H-terminated InN(0001) apart from the reaction site, reaction SiH2Cl2(g) + NH2* → NH(SiH2Cl)* + HCl(g) (exchange with a surface group; the two bonds swap partners) at a surface In atom, H on three top atoms in four, a neighbouring In bears H, 1.30 nm² cell | HSE06-D3(BJ)//r2SCAN+rVV10 (remark: not checked against measurements; a higher saddle may lie on the way; the saddle may be that of another motion; the surface rearranged as it relaxed) | reaction barrier starting from an intermediate, E_act: 2.05 eV | energy of the transition state above the separated reactants: -0.29 eV | reverse barrier from an intermediate: 2.05 eV | overall energy barrier including desorption (largest rise from any state to a later one): 2.19 eV
clean AlN(0001) slab with Al adatoms in 2×2 periodicity, reaction SiH2Cl2(g) → SiH2Cl* + Cl* (dissociative adsorption; SiH2Cl goes to the Al rest atom and Cl to the Al adatom) at an adatom and the nearest rest atom (bare Al and bare Al), 1.00 nm² cell | r2SCAN+rVV10 (remark: this method missed its lab check on barriers; no saddle was found) | activation barrier from the start of the path: 0.00 eV
otherwise hydrogen-covered, 2×1-reconstructed (001) surface of silicon, reaction Ge2H5* + H* → GeH2* + GeH4(g) (elimination from an adsorbed fragment; the group's GeH3 leaves with the other site's H, and its Ge atom bonds to that site) at the two atoms of one dimer (Si-Ge2H5 and Si-H), 2.36 nm² cell | rev-vdW-DF2//r2SCAN+rVV10 (remark: not checked against measurements; a higher saddle may lie on the way; the saddle covers only part of the step) | activation energy: 2.30 eV
bare α-quartz SiO2(0001), closed by siloxane bridges, reaction Sn(NMe2)4 → Sn(NMe2)3* + NMe2* (dissociative adsorption), 1.44 nm² cell | rev-vdW-DF2//r2SCAN+rVV10 (remark: r2SCAN+rVV10 missed its lab check on barriers; may be largely strain) | activation barrier from the adsorbed state: 3.30 eV | energy of the transition state above the separated reactants: 2.74 eV | overall reaction barrier, maximum energy rise from any state to a subsequent state: 3.30 eV
GaAs (001) (beta2(2x4) reconstruction, otherwise clean), reaction C(CH3)3* → H* + CH2C(CH3)2(g) (β-hydride elimination; the group's β H atom goes to the As atom that bore the alkyl) at the two atoms of one dimer (As-C(CH3)3 and bare As), the dimer is a top one, 2.55 nm² cell | r2SCAN+rVV10 (remark: not checked against measurements; a higher saddle may lie on the way; a lower path may exist; other bonds change too; the saddle covers only part of the step; the surface rearranged as it relaxed) | activation barrier: 1.78 eV | backward barrier from the adsorbed products: 0.56 eV
4H-SiC(000-1) with all other sites capped by H, reaction H2O(g) → OH* + H* (dissociative adsorption) at two neighbouring top atoms (bare C and bare C), 0.98 nm² cell | r2SCAN+rVV10 (remark: this method missed its lab check on barriers; a lower path may exist; a spin crossing wasn't calculated) | activation barrier from the adsorbed state: 0.79 eV | energy of the transition state above the separated reactants: 0.47 eV | ΔE‡_rev: 3.17 eV
glassy SiO_x at x = 1.75 (Si40O70 structural model), reaction Si-Si + NH3 → Si-NH2 + H-Si of one molecule with one Si-Si bond, mean over 3 typical bonds | r2SCAN on r2SCAN+rVV10 geometries (remark: barely checked against measurements; the glass is a bond-switching model; probably about 0.2 eV too low, to judge by coupled cluster on molecules; many such bonds gave no path; at some sites the search may have missed a lower form; at some sites it includes the molecule's move from another atom, where it may react more easily) | activation barrier ΔE‡ referenced to the molecule's most stable precursor state at the bond: 2.93 eV
β-Si3N4(0001) with respective NH2 and NH surface densities of 6.0 and 6.0 nm⁻², reaction N-H* + Sn(iPr)(NMe2)3 → N-Sn(iPr)(NMe2)2* + HNMe2 (first ligand exchange), 1.50 nm² cell | HSE06-D3(BJ)//r2SCAN+rVV10 with a ωB97M-V cluster correction (remark: r2SCAN+rVV10 missed its lab check on barriers) | E_a (from the adsorbed state): 1.19 eV | ΔE_TS (vs. separated reactants): 0.25 eV | backward activation energy from the adsorbed product complex: 0.47 eV
chlorinated α-Al2O3(0001) with 5.1 terminal Cl and 5.1 bridging OH per nm², reaction O-H* + BCl3 → O-BCl2* + HCl (first ligand exchange), 1.37 nm² cell | r2SCAN+rVV10 (remark: this method missed its lab check on barriers) | E_a (from the adsorbed state): 1.88 eV | ΔE_TS (vs. separated reactants): 1.65 eV | overall energy barrier including desorption (largest rise from any state to a subsequent one): 1.88 eV
bare anatase TiO2(101), ligand transfer O* + CCl4 → O-CCl3* + Cl*, which hands Cl to a top Ti atom (originally bonded to 5 O), 1.55 nm² cell | r2SCAN+rVV10 (remark: not checked against measurements; the saddle may be that of another motion) | intrinsic activation energy (relative to the adsorbed reactant): 1.26 eV | ΔE_TS (relative to the separated reactants): 0.67 eV | activation barrier in the reverse direction: 2.39 eV | overall activation energy, taken as the largest climb from any state to a later one: 1.26 eV
2×1-reconstructed Ge(001), otherwise H-terminated, reaction SiHCl3(g) → SiCl3* + H* (dissociative adsorption; SiCl3 goes to the Sn atom and H to the Ge atom) at the two atoms of one dimer (bare Ge and bare Sn), 2.56 nm² cell | rev-vdW-DF2//r2SCAN+rVV10 (remark: r2SCAN+rVV10 missed its lab check on barriers) | activation barrier from the adsorbed state: 0.85 eV | energy of the transition state above the separated reactants: 0.45 eV | ΔE‡_rev: 1.61 eV | overall reaction barrier, maximum energy rise from any state to a subsequent state: 0.85 eV
clean m-HfO2(-111), reaction SiMe3(NHSiMe3) → SiMe3* + NHSiMe3* (dissociative adsorption), 1.31 nm² cell | HSE06-D3(BJ)//r2SCAN+rVV10 (remark: r2SCAN+rVV10 missed its lab check on barriers) | E_a (from the adsorbed state): 0.41 eV | ΔE_TS (vs. separated reactants): -1.32 eV | barrier ΔE‡ to the back reaction: 1.21 eV | effective barrier (largest climb from any state to a later one along the reaction path): 0.41 eV
vitreous Zr2Al2O7, reaction Zr-O + NH3 → Zr-NH2 + H-O of one molecule with one Zr-O bond, at one 2.02 Å bond picked as typical, with the attacked Zr bonded to 7 O, and the leaving O to 1 Al and 2 Zr at angles of 106° and 121° to the bond | rev-vdW-DF2 on r2SCAN+rVV10 geometries (remark: barely checked against measurements; a learned potential made the glass; other bonds change too; probably about 0.2 eV too low, to judge by coupled cluster on molecules; the search is unsure in glasses with a metal; includes the molecule's move from another atom, where it may react more easily; the attacked bond doesn't fully break) | activation barrier ΔE‡ referenced to the molecule's most stable precursor state at the bond: 0.38 eV
germanium (100)-(2×1) with a single fluorine on each dimer atom, etch step (*Ge)2GeF2 + F(g) → (*Ge)GeF3 + *Ge• (F• breaking the Ge-Ge back bond; once the site has reacted with 1 F2), 1.28 nm² cell | r2SCAN+rVV10 (remark: this method missed its lab check on barriers; a barrierless path may exist; any barrier to the etchant's arrival is left out; its electronic state is in doubt; no saddle was found; semilocal DFT tends to lower or remove radicals' barriers) | activation energy from the initial state: 0.08 eV | overall activation energy, taken as the largest climb from any state to a later one: 0.08 eV
Si0.5Ge0.5(100)-(2×1), with one H on each dimer atom, etch step H2O2(g) → H2O (near the surface, with no covalent bond to it) + O (on a further Ge and its neighbour Si), with the surface's Ge-Si parted (the first reaction of H2O2 near the Si-Si back bond of (*GeH)(*Si)2SiH), near the site: one Si that starts bonded to Si at 2.35, Ge at 2.38, Ge at 2.40 and Ge at 2.41 Å, 1.22 nm² cell | r2SCAN+rVV10 (remark: this method missed its lab check on barriers; a structure isn't fully relaxed; another bond may react more easily; one random arrangement of the alloy) | energy barrier from the adsorbed reactants to the transition state: 0.62 eV | ΔE_TS vs. isolated reactants: 0.31 eV | backward activation energy E_a,b: 2.45 eV | effective barrier (largest energy rise from an earlier to a later state along the pathway): 0.62 eV
otherwise clean AlAs(001)-c(4×4)β, reaction C(CH3)3* → H* + CH2C(CH3)2(g) (β-hydride elimination; the group's β H atom goes to a surface As atom that is two bonds from its site) at the two atoms of one dimer (As-C(CH3)3 and bare As), the dimer is the middle one of its block, 1.28 nm² cell | RPBE//r2SCAN+rVV10 (remark: not checked against measurements; a higher saddle may lie on the way; the saddle covers only part of the step) | activation barrier: 0.82 eV | backward barrier from the adsorbed products: 0.34 eV
unpassivated W(110) surface, reaction ZnEt* → Zn* + Et* (further dissociation; following ZnEt2 → ZnEt* + Et*; the grafted Zn is bonded to three W of the surface), 1.13 nm² cell | rev-vdW-DF2//r2SCAN+rVV10 (remark: not checked against measurements; the saddle may be that of another motion) | activation barrier: 0.35 eV | ΔE‡_rev: 0.38 eV
clean InSb(110) surface, reaction Zn(CH3)2(g) → ZnCH3* + CH3* (dissociative adsorption; ZnCH3 goes to the Sb atom and CH3 to the In atom) at two bonded surface atoms (bare In and bare Sb), 1.80 nm² cell | r2SCAN+rVV10 (remark: this method missed its lab check on barriers; a lower path may exist) | activation barrier from the adsorbed state: 0.55 eV | energy of the transition state above the separated reactants: -0.19 eV | ΔE‡_rev: 0.68 eV | overall reaction barrier, maximum energy rise from any state to a subsequent state: 0.55 eV
clean rutile GeO2(110) surface, etch step SOCl2(g) → Cl (on 1 Ge) + SOCl (on 1 Ge and 1 O) (SOCl2 breaking its S-Cl bond), 1.07 nm² cell | RPBE//r2SCAN+rVV10 (remark: not checked against measurements; sensitive to the slab's thickness) | energy barrier from the adsorbed reactants to the transition state: 0.28 eV | ΔE_TS vs. isolated reactants: 0.61 eV | backward activation energy E_a,b: 0.61 eV | effective barrier (largest energy rise from an earlier to a later state along the pathway): 0.61 eV
vitreous Y2Si2O7, reaction Si-O + NH3 → Si-NH2 + H-O of one molecule with one Si-O bond, mean over 3 typical bonds | r2SCAN+rVV10 (remark: barely checked against measurements; a learned potential made the glass; probably about 0.2 eV too low, to judge by coupled cluster on molecules; the search is unsure in glasses with a metal; at some sites a higher saddle may lie on the way; at some sites it includes the molecule's move from another atom, where it may react more easily; at some sites the H passes by way of another atom) | activation barrier ΔE‡ referenced to the molecule's most stable precursor state at the bond: 1.06 eV
H12Si108 model of a-Si:H with 10% H, reaction Si-H + HCl → Si-Cl + H2 of one molecule with one Si-H bond, mean over 3 typical bonds | PBE0-D3(BJ) on r2SCAN+rVV10 geometries (remark: barely checked against measurements; a learned potential made the glass; probably about 0.2 eV too low, to judge by coupled cluster on molecules) | activation barrier ΔE‡ referenced to the molecule's most stable precursor state at the bond: 0.31 eV
bare InAs(110), etch step HCl(g) → Cl (on 1 In) + H (on 1 As) (HCl splitting its H-Cl bond, starting over In and As), 1.57 nm² cell | r2SCAN+rVV10 (remark: not checked against measurements) | energy barrier from the adsorbed reactants to the transition state: 0.01 eV | ΔE_TS vs. isolated reactants: -0.56 eV | backward activation energy E_a,b: 0.47 eV
Re(0001) with 1.0×10¹⁴ Cl/cm² on its terrace, etch step *ReO3 + *Cl → ReO3Cl(g) (the Re is an adatom, and takes Cl from the terrace), 1.05 nm² cell | rev-vdW-DF2//r2SCAN+rVV10 (remark: not checked against measurements; a higher saddle may lie on the way; a lower path may exist; the products lie above the transition state; the saddle covers only part of the step) | activation barrier: 0.73 eV | overall barrier including desorption (largest rise from any state to a later one): 3.87 eV
bare (110)-oriented In0.5Ga0.5As substrate, etch step *GaCl + HCl(g) → *GaCl-Cl + H (on 1 As), where Cl is shared with In (HCl splitting its H-Cl bond; once the site has reacted with 1 HCl), 1.46 nm² cell | r2SCAN+rVV10 (remark: not checked against measurements; a barrierless path may exist; the alloy is an ordered stand-in; the molecule first splits at other atoms) | reaction barrier with an intermediate as the reference: 0.52 eV | ΔE_TS vs. isolated reactants: -0.41 eV | reverse barrier from an intermediate: 0.45 eV